Computed values

crystal, system, method, remark, result
"InGaZnO4 (amorphous, low density, 5.53 g/cm³)", "Zn atom (bonded to 4 O; 3.31 Å from the defect) at an O vacancy holding one H (charge +1; as H on metal; the missing O was bonded to 3 In and 1 Ga; nearest metals Ga at 1.9 Å, In at 2.2 Å, In at 2.4 Å, In at 2.6 Å and Zn at 3.3 Å)", LAK on r2SCAN geometries, such values missed their lab check; a learned potential made the glass; includes a lasting rearrangement of the glass, ⁶⁷Zn quadrupolar coupling constant C_Q -26.3 MHz
amorphous In-Zn oxide (In:Zn = 1:5), "Zn atom (bonded to 4 O; 4.00 Å from the defect) at an O vacancy holding two H (charge +2; as one H on metal and a hydroxyl; the missing O was bonded to 1 In and 3 Zn; nearest metals Zn at 1.9 Å, Zn at 2.2 Å, In at 2.3 Å, Zn at 2.8 Å and Zn at 3.1 Å)", LAK on r2SCAN geometries, such values missed their lab check; a learned potential made the glass, ⁶⁷Zn quadrupolar coupling constant C_Q 13.0 MHz
"In-Ga-Zn oxide (amorphous, 1:3:6 metal atomic ratio)", "Zn atom (bonded to 5 O at 1.92 to 2.49 Å), no defects, quench #2", DFT-r2SCAN, such values missed their lab check; a learned potential made the glass, ⁶⁷Zn quadrupolar coupling constant C_Q 20.1 MHz; EFG tensor asymmetry 0.10
amorphous In-Ga-Zn oxide (In:Ga:Zn = 4:2:3), "Zn atom (bonded to 4 O at 1.90 to 2.24 Å), defect-free, quenched sample 6", r2SCAN with semicore states, "such values missed their lab check; a learned potential made the glass; the sign means little, as η is near 1", ⁶⁷Zn quadrupolar coupling constant C_Q 31.2 MHz
"In-Ga-Zn oxide (amorphous, 1:2:1 metal atomic ratio)", "Zn atom (bonded to 5 O; 3.47 Å from the defect) at an O vacancy holding two H (charge +2; as one H on metal and a hydroxyl; the missing O was bonded to 1 In, 2 Ga and 1 Zn; nearest metals Zn at 1.8 Å, In at 2.0 Å, Ga at 2.4 Å, Ga at 2.8 Å and Ga at 3.2 Å)", HSE06 on r2SCAN geometries, "such values missed their lab check; a learned potential made the glass; includes a lasting rearrangement of the glass; the sign means little, as η is near 1", ⁶⁷Zn quadrupolar coupling constant C_Q -16.7 MHz
"In-Ga-Zn oxide (amorphous, 3:1:2 metal atomic ratio)", "Zn atom (bonded to 4 O; 3.96 Å from the defect) at an O vacancy (charge 0; the missing O was bonded to 2 In, 1 Ga and 1 Zn; nearest metals Ga at 1.5 Å, In at 1.9 Å, Zn at 2.0 Å, In at 2.6 Å and Ga at 3.0 Å)", DFT-r2SCAN, such values missed their lab check; a learned potential made the glass, ⁶⁷Zn quadrupolar coupling constant C_Q 13.0 MHz; EFG tensor asymmetry 0.85
a-Ga-Zn-O (cation ratio Ga:Zn = 1:5), "Zn atom (bonded to 4 O; 2.92 Å from the defect) at an O vacancy holding two H (charge +2; as one H on metal and a hydroxyl; the missing O was bonded to 4 Zn; nearest metals Zn at 2.1 Å, Zn at 2.2 Å, Zn at 2.3 Å, Zn at 2.8 Å and Zn at 3.7 Å)", LAK on r2SCAN geometries, "such values missed their lab check; a learned potential made the glass; the sign means little, as η is near 1", ⁶⁷Zn quadrupolar coupling constant C_Q -5.6 MHz
"In-Ga-Zn oxide (amorphous, 1:1:4 metal atomic ratio)", "Zn atom (bonded to 4 O at 1.91 to 2.03 Å), no defects, quench #3", DFT-r2SCAN, such values missed their lab check; a learned potential made the glass, ⁶⁷Zn quadrupolar coupling constant C_Q -21.2 MHz; EFG tensor asymmetry 0.79
amorphous In-Zn oxide (In:Zn = 1:1), "Zn atom (neighbours O at 1.91, 1.96, 1.97 and 2.04 Å; nearest metal In at 2.91 Å; 3.96 Å from the defect) at interstitial H (charge +1; as a hydroxyl; nearest metals In at 2.3 Å, Zn at 2.5 Å, In at 2.6 Å, In at 2.6 Å and In at 2.9 Å)", LAK on r2SCAN geometries, such values missed their lab check; a learned potential made the glass, ⁶⁷Zn quadrupolar coupling constant C_Q 14.2 MHz; EFG tensor asymmetry 0.41
"In-Ga-Zn oxide (amorphous, 1:1:2 metal atomic ratio)", "Zn atom (bonded to 4 O; to 5 O without the defect; 2.39 Å from the defect) at an O vacancy holding one H (charge +1; as H on metal; the missing O was bonded to 1 In, 1 Ga and 2 Zn; nearest metals In at 2.0 Å, Zn at 2.3 Å, Zn at 2.4 Å, Ga at 2.7 Å and Zn at 3.5 Å)", LAK on r2SCAN geometries, such values missed their lab check; a learned potential made the glass; includes a lasting rearrangement of the glass, ⁶⁷Zn quadrupolar coupling constant C_Q -21.3 MHz
"In-Ga-Zn oxide (amorphous, 2:3:1 metal atomic ratio)", "Zn atom (bonded to 4 O; 2.12 Å from the defect) at an O vacancy (charge +2; the missing O was bonded to 2 In, 1 Ga and 1 Zn; nearest metals Ga at 1.7 Å, Zn at 2.1 Å, In at 2.4 Å, In at 2.5 Å and In at 3.5 Å)", DFT-r2SCAN, such values missed their lab check; a learned potential made the glass; includes a lasting rearrangement of the glass, ⁶⁷Zn quadrupolar coupling constant C_Q 22.2 MHz; EFG tensor asymmetry 0.69
"In-Ga-Zn oxide (amorphous, 2:2:1 metal atomic ratio)", "Zn atom (neighbours O at 1.94, 2.01, 2.06 and 2.13 Å; H at 1.91 Å; nearest metal Zn at 2.99 Å; 1.91 Å from the defect) at interstitial H (charge -1; as H on metal; nearest metals Zn at 1.9 Å, In at 1.9 Å, In at 2.1 Å, In at 3.2 Å and In at 3.3 Å)", LAK on r2SCAN geometries, "such values missed their lab check; a learned potential made the glass; usually not the lowest form at this charge; the sign means little, as η is near 1", ⁶⁷Zn quadrupolar coupling constant C_Q -18.6 MHz; EFG tensor asymmetry 0.96
"In-Ga-Zn oxide (amorphous, 2:1:1 metal atomic ratio)", "Zn atom (bonded to 4 O; 3.11 Å from the defect) at an O vacancy holding one H (charge -1; as H on metal; the missing O was bonded to 1 In and 2 Ga; nearest metals Ga at 1.9 Å, In at 2.0 Å, Ga at 2.7 Å, Zn at 3.1 Å and Zn at 3.3 Å)", DFT-r2SCAN, "such values missed their lab check; a learned potential made the glass; it may ionize in a larger cell; metals trap two of the electrons, and in HSE06 such forms are almost never as stable as charge +1", ⁶⁷Zn quadrupolar coupling constant C_Q 28.3 MHz; EFG tensor asymmetry 0.34
"In-Ga-Zn oxide (amorphous, 5:1:3 metal atomic ratio)", "Zn atom (bonded to 4 O; 2.56 Å from the defect) at interstitial H (charge +1; as a hydroxyl; nearest metals Ga at 2.4 Å, Zn at 2.5 Å, Zn at 2.6 Å, Zn at 3.1 Å and Ga at 3.2 Å)", HSE06 on r2SCAN geometries, such values missed their lab check; a learned potential made the glass; includes a lasting rearrangement of the glass, ⁶⁷Zn quadrupolar coupling constant C_Q 19.7 MHz
a-Ga-Zn-O (cation ratio Ga:Zn = 1:2), "Zn atom (bonded to 4 O; 2.63 Å from the defect) at an O vacancy holding two H (charge 0; as two H on metals; the missing O was bonded to 1 Ga and 3 Zn; nearest metals Zn at 1.6 Å, Ga at 1.9 Å, Zn at 1.9 Å, Zn at 3.0 Å and Zn at 3.2 Å)", DFT-r2SCAN, such values missed their lab check; a learned potential made the glass, ⁶⁷Zn quadrupolar coupling constant C_Q -26.6 MHz; EFG tensor asymmetry 0.80
"In-Ga-Zn oxide (amorphous, 10:1:1 metal atomic ratio)", "Zn atom (bonded to 4 O; 3.92 Å from the defect) at interstitial H (charge -1; as H on metal; nearest metals In at 1.8 Å, In at 2.1 Å, Ga at 2.9 Å, In at 3.6 Å and In at 3.7 Å)", HSE06 on r2SCAN geometries, such values missed their lab check; a learned potential made the glass; usually not the lowest form at this charge, ⁶⁷Zn quadrupolar coupling constant C_Q -19.1 MHz
a-In-Zn-O (cation ratio In:Zn = 2:1), "Zn atom (bonded to 4 O and 1 H; to 5 O without the defect; 1.74 Å from the defect) at interstitial H (charge -1; as H on metal; nearest metals Zn at 1.6 Å, Zn at 1.7 Å, In at 3.0 Å, Zn at 3.3 Å and In at 3.4 Å)", LAK on r2SCAN geometries, such values missed their lab check; a learned potential made the glass; usually not the lowest form at this charge, ⁶⁷Zn quadrupolar coupling constant C_Q 12.6 MHz
"In-Ga-Zn oxide (amorphous, 3:1:1 metal atomic ratio)", "Zn atom (bonded to 4 O at 1.92 to 2.21 Å), no defects, quench #2", DFT-r2SCAN, such values missed their lab check; a learned potential made the glass, ⁶⁷Zn quadrupolar coupling constant C_Q 24.5 MHz; EFG tensor asymmetry 0.68
"In-Ga-Zn oxide (amorphous, 5:1:6 metal atomic ratio)", "Zn atom (bonded to 5 O at 1.94 to 2.47 Å), no defects, quench #3", r2SCAN with semicore states, such values missed their lab check; a learned potential made the glass, ⁶⁷Zn quadrupolar coupling constant C_Q 18.3 MHz
amorphous In-Ga-Zn oxide (In:Ga:Zn = 1:3:2), "Zn atom (bonded to 4 O; 3.52 Å from the defect) at an O vacancy holding one H (charge +1; as H on metal; the missing O was bonded to 3 Ga; nearest metals Ga at 1.7 Å, Ga at 1.9 Å, Ga at 2.0 Å, Zn at 3.5 Å and Zn at 3.5 Å)", DFT-r2SCAN, "such values missed their lab check; a learned potential made the glass; the sign means little, as η is near 1", ⁶⁷Zn quadrupolar coupling constant C_Q -6.5 MHz; EFG tensor asymmetry 0.96
"In-Ga-Zn oxide (amorphous, 2:1:2 metal atomic ratio)", "Zn atom (bonded to 4 O at 1.93 to 2.08 Å), no defects, quench #4", HSE06 on r2SCAN geometries, "such values missed their lab check; a learned potential made the glass; the sign means little, as η is near 1", ⁶⁷Zn quadrupolar coupling constant C_Q 23.0 MHz
a-Ga-Zn-O (cation ratio Ga:Zn = 1:1), "Zn atom (bonded to 4 O; 3.05 Å from the defect) at interstitial H (charge -1; as H on metal; nearest metals Zn at 1.7 Å, Zn at 1.9 Å, Zn at 2.3 Å, Zn at 2.8 Å and Zn at 3.0 Å)", DFT-r2SCAN, such values missed their lab check; a learned potential made the glass; usually not the lowest form at this charge; includes a lasting rearrangement of the glass, ⁶⁷Zn quadrupolar coupling constant C_Q -32.0 MHz; EFG tensor asymmetry 0.81
a-In-Zn-O (cation ratio In:Zn = 1:2), "Zn atom (bonded to 5 O; 3.78 Å from the defect) at an O vacancy (charge +2; the missing O was bonded to 3 In and 2 Zn; nearest metals Zn at 2.2 Å, In at 2.4 Å, In at 2.4 Å, Zn at 2.4 Å and In at 2.6 Å)", DFT-r2SCAN, such values missed their lab check; a learned potential made the glass, ⁶⁷Zn quadrupolar coupling constant C_Q -30.1 MHz; EFG tensor asymmetry 0.89